DFT results

Q: What does r2SCAN-D4//ωB97X-D3(BJ) give for the gas-phase ion-pair formation e⁻ + n-C4H10 → CH3CHCH2CH3⁺ + H⁻ + e⁻ (parent molecule: butane) (remark: not checked against measurements)?
A: The 0 K thermochemical limit for the reaction is 10.48 eV.

Q: What does HSE06 on r2SCAN geometries give for a Ga atom (bonded to 4 O; 2.93 Å from the defect) at interstitial H (charge -1; as H on metal; nearest metals Ga at 1.6 Å, In at 2.1 Å, Ga at 2.9 Å, Ga at 3.3 Å and Ga at 3.7 Å) in amorphous In-Ga-Zn oxide (In:Ga:Zn = 2:1:1) (remark: such values missed their lab check; a learned potential made the glass; usually not the lowest form at this charge; includes a lasting rearrangement of the glass)?
A: The gallium-71 quadrupolar coupling C_Q is -26.7 MHz.

Task: estimate the r2SCAN with HSE06 band edges result for Si-site Ni in zinc-blende Ge0.5Si0.5 (remark: a further charge may be stable; a charge may not be stable; this method missed its lab check).
Answer: lowest stable charge state -2 e

Task: estimate the PBE0-D3(BJ)//ωB97X-D3(BJ) result for the product complex of the gas-phase reaction Ru(C2H5)Cp(CO)2 + Si(NH2)4 → Ru(NH2)Cp(CO)2 + Si(NH2)3(CH2CH3) (singlet; second reactant: a molecular model of an amino group; surface modeled: silicon nitride) (remark: not checked against measurements).
Answer: enthalpy relative to the separated reactants at 298 K 60.1 kJ mol⁻¹

Task: estimate the HSE06 ΔSCF on r2SCAN+rVV10 geometries result for a surface O atom (bonded to 2 Si; 1.6 Å below the surface's top heavy atom; one of 17 alike) of surface of dried amorphous SiO2, with exposed Si atoms under strain and 1.4 free OH per square nanometre (remark: its lab check passed, but had no case like this; one small patch, and a learned potential made the glass; the surface is metastable, as it has a lower form).
Answer: EB(O 1s) (E_vac = 0, calibrated to one experimental line) 537.91 eV and O 1s binding energy shift relative to the substrate peak -0.25 eV

Task: estimate the HSE06 on r2SCAN geometries result for an O atom (bonded to 2 In and 2 Zn; 3.07 Å from the defect) at an O vacancy (charge 0; the missing O was bonded to 2 In, 1 Ga and 1 Zn; nearest metals Ga at 1.5 Å, In at 1.9 Å, Zn at 2.0 Å, In at 2.6 Å and Ga at 3.0 Å) in amorphous InGaZnO_x (In/Ga/Zn molar ratio 3/1/2) (remark: such values missed their lab check; a learned potential made the glass).
Answer: nuclear quadrupole coupling constant C_Q of ¹⁷O 2.25 MHz

Task: estimate the harmonic transition-state theory on RPBE//rev-vdW-DF2 result for the step in which adsorbed CCH2CH2CH(O)CHC and adsorbed O react to give adsorbed CCH2CHCH(O)CHC and adsorbed OH on Ru(0001).
Answer: log10 of the forward rate coefficient in s⁻¹ per surface site at 200 °C, for unit coverages of the reactants -8.6, log10 of the forward rate coefficient in s⁻¹ per surface site at 300 °C, for unit coverages of the reactants -4.7, log10 of the forward rate coefficient in s⁻¹ per surface site at 400 °C, for unit coverages of the reactants -2.0 and log10 of the reverse rate constant in s⁻¹ at 300 °C, per site at unit coverages 3.9

Q: What does DFT (r2SCAN) give for an In atom (neighbours O at 2.03, 2.05, 2.14, 2.16 and 2.62 Å; nearest metal Zn at 3.12 Å; 4.28 Å from the defect) at an O vacancy (charge +1; the missing O was bonded to 2 Ga and 1 Zn; nearest metals Ga at 1.9 Å, Zn at 2.6 Å, Ga at 2.9 Å, Zn at 3.1 Å and Zn at 3.2 Å) in amorphous InGaZnO_x (In/Ga/Zn molar ratio 1/1/2) (remark: a learned potential made the glass; this form is never the stable one in HSE06)?
A: The s-projected atomic spin population (PAW sphere) is 0.002 electrons, the l = 1 projected spin population in the atom's PAW augmentation sphere is 0.001 electrons and the d-orbital spin population in the atom's PAW sphere is 0.000 electrons.

Task: estimate the HSE06 on r2SCAN geometries result for a Zn atom (bonded to 4 O at 1.92 to 2.03 Å) (the lower in coupling of 2 such) in amorphous In-Zn oxide (In:Zn = 1:3) (defect-free, quenched sample 3) (remark: such values missed their lab check; a learned potential made the glass).
Answer: electric quadrupole interaction constant C_Q(⁶⁷Zn) 21.5 MHz

Task: estimate the transition-state theory on rev-vdW-DF2//r2SCAN+rVV10 result for the reaction N-H* + BuCCH → N-(BuCCH·H)* (BuCCH = 1-hexyne) on amorphous Si3N4 with 4.3×10¹⁴ cm⁻² NH2 and 4.3×10¹⁴ cm⁻² NH (in-plane cell area 1.16 nm², pressure of the gas 10 Pa) (remark: this method missed its lab check on sticking probabilities; its edge-sharing tetrahedra may be unusually reactive; one patch of a glass that a learned potential made; the slab has a lower form; with estimated vibrations).
Answer: Arrhenius activation energy for reaction from the adsorbed state (250 °C) 1.65 eV, common logarithm of the forward reaction rate coefficient (per second, from the adsorbed state) at 250 °C -4.4, log10 of the rate constant of the reverse reaction in s⁻¹ at 250 °C -13.9 and log10 of the reactive sticking coefficient at 250 °C -15.8

Task: estimate the TASK result for an O vacancy near the interface of Al2O3 on Al0.25Ga0.75N(0001) (1.1 Å into the amorphous Al2O3 from interface 1, the Ga face, (0001), of Al0.25Ga0.75N against Al2O3, at a site bonded to 2 Al + 1 Ga) (remark: one site in one model; a lower structure may be missing; the same calculation in HSE06 missed its lab check).
Answer: effective correlation energy U_eff at charge state +1 0.05 eV

Task: estimate the rev-vdW-DF2 result for the elementary step Si2H6_ad → 2 SiH3_ad on Mo(110) with a Cl precoverage of 8.9 × 10¹⁴ atoms/cm² (periodic surface cell of 1.12 square nanometres) (remark: not checked against measurements; an adsorbed state may be short-lived; the layer rearranges into a higher form than its reference, and a lower one may exist).
Answer: ΔrE for separately adsorbed species 0.49 eV

Task: estimate the PW6B95-D3(BJ)//ωB97X-D3(BJ) result for the homogeneous gas-phase protolytic reaction between SiHCl3 and HCOOH producing SiCl3OCHO and H2 (remark: the same calculation in ωB97M-V missed its lab check on activation energies).
Answer: enthalpy of activation at 298 K (singlet pathway, from separated reactants) 95.2 kJ mol⁻¹

Q: What does CCSD(T)//PBE0-D3(BJ) give for the gas-phase reaction Sc(SiMe3)Cl2 → ScCl2 + SiMe3 (remark: not checked against measurements)?
A: The bond dissociation enthalpy at 298 K is 226.3 kJ mol⁻¹.

Q: What does CCSD(T)//ωB97X-D3(BJ) give for gaseous As(tBu) (name: (tert-butyl)arsenic) (remark: not checked against measurements)?
A: The vertical ionization energy is 8.41 eV, the adiabatic ionization potential with rearrangement of the cation is 7.93 eV, the vertical first electron affinity is 0.83 eV, the adiabatic electron affinity Eea is 0.93 eV and the VDE (anion) is 0.91 eV.

Q: What does harmonic transition-state theory on rev-vdW-DF2 give for the reaction CNH* → CN* + H* on W(110) (remark: this method missed its lab check on barriers)?
A: The log₁₀ of the forward rate constant kf (s⁻¹) at 200 °C is 4.2, the log₁₀ of the forward rate constant kf (s⁻¹) at 300 °C is 5.8, the log₁₀ of the forward rate constant kf (s⁻¹) at 400 °C is 6.9 and the log10 of the reverse rate constant in s⁻¹ at 300 °C, per site at unit coverages is -2.3.

Task: estimate the transition-state theory on r2SCAN+rVV10 result for bis(dimethylamino)dimethylsilane adsorbed on Cu (111), bare (0.88 nm² periodic slab model).
Answer: Arrhenius activation energy of molecular desorption at 250 °C 1.07 eV, log10 of the prefactor of molecular desorption in s⁻¹ at 250 °C 19.7, common logarithm of k_des in s⁻¹ for the molecularly adsorbed species leaving intact at 150 °C 6.9, common logarithm of k_des in s⁻¹ for the molecularly adsorbed species leaving intact at 250 °C 9.4, common logarithm of k_des in s⁻¹ for the molecularly adsorbed species leaving intact at 350 °C 11.0 and common logarithm of k_des in s⁻¹ for the molecularly adsorbed species leaving intact at 450 °C 12.2

Task: estimate the LAK ΔSCF on r2SCAN geometries result for an In atom (with a share of the trapped electrons; neighbours O at 2.18, 2.21, 2.21, 2.34 and 2.36 Å; nearest metal In at 2.90 Å; 2.64 Å from the defect) at interstitial H (charge -1; as a hydroxyl; nearest metals In at 2.6 Å, In at 2.6 Å, Zn at 2.7 Å, Zn at 2.8 Å and Zn at 3.0 Å) in amorphous InGaZnO_x (In/Ga/Zn molar ratio 2/1/2) (remark: not checked against measurements; a learned potential made the glass; it may ionize in a larger cell; metals trap two of the electrons, and in HSE06 such forms are almost never as stable as charge +1; includes a lasting rearrangement of the glass; without the cell's charged background, about 0.2 eV higher per unit of positive charge).
Answer: In 3d core-level binding energy shift relative to the In average in the defect-free film -0.53 eV

Task: estimate the r2SCAN+rVV10 result for pristine m-HfO2(-111) after substitution of S for 10.7 O/nm² (in-plane supercell area: 1.31 nm2) (remark: a rebuilt layer, which a real surface needn't reach; from a provisional projection).
Answer: initial-state average ICOHP of the back bonds to O left unbroken, for surface Hf that gains 3 added S neighbors -4.11 eV and mean ICOHP of remaining hafnium–oxygen back bonds after the modification at surface Hf attached to 3 added S -4.63 eV

Task: estimate the ωB97X-D3(BJ) result for gaseous Si(CH2tBu)Cl3⁺ (doublet, cation of: trichloro(neopentyl)silane).
Answer: Hirshfeld charge on Si 0.41 e, Hirshfeld charge on the neopentyl ligand 0.56 e, Hirshfeld charge on each Cl atom 0.01 e, Hirshfeld ρs(Si) 0.13, Hirshfeld spin population on the neopentyl ligand 0.71 and Hirshfeld spin population on each Cl atom 0.06

Q: What does DFT (PBEsol) give for a single Ti adatom on bare TiN(111), ending in Ti (adsorbed without reacting with the surface) (remark: the same calculation in r2SCAN+rVV10 missed its lab check; the slab's magnetism may be an artefact)?
A: The E_bind vs. free atom (> 0 if bound) is 4.95 eV.

Task: estimate the r2SCAN-D4//ωB97X-D3(BJ) result for the product complex of the gas-phase ligand exchange WF6 + Al(C2H5)3 → W(C2H5)F5 + Al(C2H5)2F (singlet) (remark: not checked against measurements).
Answer: enthalpy relative to the separated reactants at 298 K -134.5 kJ mol⁻¹

Task: estimate the PBE0-D3(BJ)/SMD//B3LYP-D4 result for neutral Si–Ge bond hydrolysis in SiH2(GeH3)–GeH3 (SiGe cluster model) in water (associative pathway in pure water, 3 extra explicit H2O) (remark: this method missed its lab check).
Answer: G_rel of the reactant complex (RC) at 25 °C, with the infinitely separated reactants set to zero 17.7 kJ mol⁻¹, ΔG for forming the first intermediate, an adduct, from the separate reactants at 25 °C 106.5 kJ mol⁻¹, ΔG of TS2 vs. separated reactants (Si–Ge cleavage, 25 °C) 113.0 kJ mol⁻¹, ΔG(separated reactants → Int2) at 25 °C, with the bond cleaved and a new substituent on the central atom 97.3 kJ mol⁻¹, Gibbs free energy of TS3 (2 H transfers) relative to the separated reactants at 25 °C 92.9 kJ mol⁻¹ and Gibbs free energy of the product complex relative to the separated reactants at 25 °C -21.0 kJ mol⁻¹

Task: estimate the hybrid DFT (HSE06) result for wurtzite Al0.67Sc0.33N with Gd on 2.08% of the cation sites (stress-free, one quasi-random Al31Sc16GdN48 cell, single domain) (remark: not checked against measurements).
Answer: C11 306 GPa, C12 147 GPa, C13 133 GPa, C33 204 GPa and C44 103 GPa